[Boltzmann equation in r2SCAN] NaCu3TiSe4 (P-43m), temperature: 300: average lattice thermal conductivity at room temperature from the Boltzmann transport equation with r2SCAN = 1.59 W m⁻¹ K⁻¹, lowest directional κL at room temperature (r2SCAN, phonon BTE) = 1.59 W m⁻¹ K⁻¹, lattice thermal conductivity anisotropy ratio κ_max/κ_min at room temperature (BTE, r2SCAN) = 1.00, mean phonon Γ/ω at room temperature (r2SCAN BTE) = 3.87 %, fractional contribution of intermode tunnelling to κph at room temperature from the phonon Boltzmann equation in r2SCAN = 9.17 %
[r²SCAN] Ga2InMg (P4/mmm, no. 123): rigidity modulus = 14 GPa, tensile modulus = 38 GPa
[Boltzmann equation in the hybrid HSE06] delafossite cuprous aluminate (R-3m, no. 166), temperature: 300: average lattice thermal conductivity at room temperature (HSE06) = 61.1 W m⁻¹ K⁻¹, lowest directional lattice thermal conductivity at room temperature from the Boltzmann transport equation with HSE06 = 53.29 W m⁻¹ K⁻¹, κL anisotropy (max/min) at room temperature from the HSE06 phonon BTE = 1.44, HSE06 mean relative line width of the phonon modes at room temperature from the Peierls-Boltzmann equation = 0.83 %, ratio of coherences' conductivity κC to total lattice thermal conductivity at room temperature (Boltzmann equation, HSE06) = 0.24 % [expt.: thermal conductivity = 3.5 W/(m K) (delafossite, 298 K, bulk material)]
[PBEsol, with the gap widened to HSE06's] InSbSe3 (Pnma, no. 62): electronic dielectric constant with a scissor shift to the HSE06 band gap = 11.9, static relative permittivity εr with the bandgap opened to match HSE06 = 28.9
[r2SCAN+rVV10] MgSe4Zn3 (102) (I-42m, no. 121): ionization potential = 6.11 eV
[HSE06 with independent particles, at long wavelengths] LaNO5Ta2 (P4/mmm, no. 123), wavelength: 193: long-wavelength refractive index (HSE06-IPA) = 2.23, HSE06 independent-particle birefringence in the long-wavelength limit = 0.155
[r2SCAN+U] BaO6ThV2 (P21/m, no. 11): crystal density = 7.54 g/cm^3, E_compound − E_competing phases = 30 meV per atom
[r²SCAN] Li2Mg2SiTe (R-3m), (0001) surface: specific surface energy = 0.39 J/m^2